DFT results

| Compound | Space group | Case | Method | Exfoliation energy per unit area (HSE06+TS-vdW) [meV Å⁻²] |
|---|---|---|---|---|
| brucite Mg(OH)2 | P-3m1 | scheme: MBD-FI, parts: layers | HSE06+TS (on r2SCAN+rVV10's structures) | 51.3 |
| SiAs4Se8 | P-4 | scheme: MBD, parts: layers | HSE06+TS (on r2SCAN+rVV10's structures) | 11.8 |
| α-stannous sulfide | - | scheme: MBD-FI, parts: layers | HSE06+TS (on r2SCAN+rVV10's structures) | 33.0 |
| Ca₅O₄(OH)₂ | P3̄m1, trigonal | scheme: MBD-FI, parts: layers | HSE06+TS (on r2SCAN+rVV10's structures, with its gain from restacking) | 82.8 |